When OsTlOCl4 (C2/m) (+3% biaxial strain parallel to (100)) is calculated with rVV10, the volume is 22.9 Å³/atom.
When Ca3SeC3 (Cmmm) is calculated with HSE06 hybrid DFT, the longest Se bond length in the first coordination shell is 2.987 Å.
When Mg2Cd4S3Se3 (P3m1) (at p = 4.5 GPa) is calculated with HSE06 hybrid DFT, the calculated direct gap Eg,dir is 2.225 eV.
We ran DFT (PBEsol) on intermetallic Sc4Cu3Ru (Im-3m) and found that its vL (polycrystal) is 5.406 km s⁻¹, its transverse sound velocity vt of the polycrystalline aggregate is 2.800 km s⁻¹ and its Debye temperature ΘD from the average sound velocity is 367.6 K.
When ordered As0.5P0.5Bi2 (Cm) is calculated with r2SCAN+D3(BJ) (remark: doubtful: the cell and its end members may not have kept one structure), the formation energy referenced to the Cm phases of AsP5 and AsBi5 is 27.11 meV per atom.
When Nb5Mo (Cmmm) is calculated with r2SCAN+rVV10, the volume is 17.4 Å³/atom.
We ran HSE06 hybrid DFT on lithium zinc hydride (LiZnH3) (R-3c) and found that its calculated electronic band gap is 3.43 eV.
We ran HSE06+D3(BJ) on TiW2MoS2Se6 (Pmm2) and found that its calculated electronic band gap is 0.00 eV.
When barium yttrium copper germanide (BaYCu2Ge2) (P-3m1) is calculated with HSE12+SOC, the average DOS within approximately ±0.2 eV of the Fermi level is 0.339 states/eV per atom.
When intermetallic Sc3Pt2Al (Immm) (-2% biaxial strain parallel to (001)) is calculated with HSE06 hybrid DFT (remark: without LO-TO splitting), the maximum zone-center phonon frequency (no LO-TO splitting) is 386 1/cm.
When cadmium mercury zinc sulfide (CdHg2Zn2S5) (R3m) is calculated with r2SCAN meta-GGA, the E_f is -0.62 eV/atom.
When cadmium mercury magnesium selenide (Cd2HgMgSe4) (Pmm2) is calculated with GW (G0W0@PBEsol), the calculated direct gap Eg,dir is 1.140 eV.